{"compound": "Al3IrNb2", "space_group": "P63/mmc, No. 194", "method": "MS0", "calculated VBM–CBM gap [eV]": 0.0}
{"compound": "In6AlGaSb8", "space_group": "Amm2", "method": "PBEsol+D3", "excess enthalpy over a mechanical mixture of I-42m In3GaSb4 and I-42m In3AlSb4 [meV per atom]": 0.182}
{"compound": "InScLaMg", "space_group": "F-43m, No. 216", "system": "neutral Sc on the La site (Sc_La), 32-atom cell, from the pure elements", "method": "DFT-HSE06", "remark": "doubtful: it includes the strain energy of another functional's geometry", "defect formation enthalpy ΔHf [eV]": 0.5}
{"compound": "NiCo2Fe2 (100) surface", "space_group": "I4mm, No. 107", "system": "4.9 Å film", "method": "DFT-r2SCAN", "workfunction [eV]": 4.3}